RuH2⁻ + F dissociation channel of electron attachment to an isolated RuH2F molecule by r²SCAN-D4//ωB97X-D3(BJ) (remark: not checked against measurements; a species has a lower, rearranged form) -> reaction threshold energy from thermochemistry at 0 K 3.50 eV
gas-phase dissociative electron attachment e⁻ + CH2=CF → CF⁻ + CH2, parent molecule: 1-fluorovinyl radical by r²SCAN-D4//ωB97X-D3(BJ) (remark: not checked against measurements) -> reaction threshold energy from thermochemistry at 0 K 4.66 eV
gas-phase dissociative electron attachment e⁻ + TaCl3(OMe) → TaCl2(OMe) + Cl⁻ by PBE0-D3(BJ)//ωB97X-D3(BJ) (remark: not checked against measurements) -> reaction threshold energy from thermochemistry at 0 K 0.83 eV
gas-phase ion-pair formation e⁻ + AlMeBr2 → AlBr2⁻ + CH3⁺ + e⁻ by ωB97M-V//ωB97X-D3(BJ) (remark: not checked against measurements) -> reaction threshold energy from thermochemistry at 0 K 10.73 eV
polar dissociation of an isolated Sn(O)H molecule to SnO⁺ and H⁻ by electron impact by r²SCAN-D4//ωB97X-D3(BJ) (remark: not checked against measurements) -> reaction threshold energy from thermochemistry at 0 K 9.85 eV
the gas-phase dissociative electron attachment e⁻ + BCpCl2 → BCl2⁻ + Cp by ωB97M-V//ωB97X-D3(BJ) (remark: not checked against measurements) -> reaction threshold energy from thermochemistry at 0 K 2.26 eV
polar dissociation of an isolated FeF(CO)3 molecule to Fe(CO)3⁺ and F⁻ by electron impact by B2GP-PLYP-D3(BJ)//ωB97X-D3(BJ) (remark: not checked against measurements; a ground state's spin is unsure; spin-contaminated) -> reaction threshold energy from thermochemistry at 0 K 7.86 eV
gas-phase dissociative electron attachment e⁻ + SeH(OMe) → SeH⁻ + OCH3 by CCSD(T)//ωB97X-D3(BJ) (remark: not checked against measurements) -> reaction threshold energy from thermochemistry at 0 K 0.06 eV
the gas-phase dissociative ionization e⁻ + c-C4H7F → C4H7⁺ (SMILES [CH]1CCC1) + F + 2 e⁻, parent molecule: fluorocyclobutane by r²SCAN-D4//ωB97X-D3(BJ) -> reaction threshold energy from thermochemistry at 0 K 11.79 eV
the gas-phase dissociative ionization e⁻ + Cu(acac)(PH3) → Cu(acac) + PH3⁺ + 2 e⁻, acac: acetylacetonato by B2GP-PLYP-D3(BJ)//ωB97X-D3(BJ) (remark: not checked against measurements) -> reaction threshold energy from thermochemistry at 0 K 11.19 eV
the gas-phase dissociative electron attachment e⁻ + AlH(OSiMe3) → AlH + OSiMe3⁻ by PBE0-D3(BJ)//ωB97X-D3(BJ) (remark: not checked against measurements) -> reaction threshold energy from thermochemistry at 0 K 1.52 eV
the gas-phase dissociative ionization e⁻ + Zr(SiH3)(OMe)3 → Zr(SiH3)(OMe)2 + OCH3⁺ (rearranged) + 2 e⁻ by B2GP-PLYP-D3(BJ)//ωB97X-D3(BJ) (remark: not checked against measurements) -> reaction threshold energy from thermochemistry at 0 K 12.42 eV
the gas-phase dissociative ionization e⁻ + SeCl(OMe) → Se(OMe)⁺ + Cl + 2 e⁻ by r²SCAN-D4//ωB97X-D3(BJ) (remark: not checked against measurements) -> reaction threshold energy from thermochemistry at 0 K 11.34 eV
the gas-phase dissociative ionization e⁻ + C2H5F → C2H5⁺ + F + 2 e⁻, parent molecule: fluoroethane by r²SCAN-D4//ωB97X-D3(BJ) -> reaction threshold energy from thermochemistry at 0 K 12.91 eV
GeHFCl⁻ + H dissociation channel of electron attachment to an isolated GeH2FCl molecule by CCSD(T)//ωB97X-D3(BJ) (remark: not checked against measurements) -> reaction threshold energy from thermochemistry at 0 K 0.69 eV
polar dissociation of an isolated GeF2Br2 molecule to GeF2Br⁺ and Br⁻ by electron impact by B2GP-PLYP-D3(BJ)//ωB97X-D3(BJ) (remark: not checked against measurements) -> reaction threshold energy from thermochemistry at 0 K 9.18 eV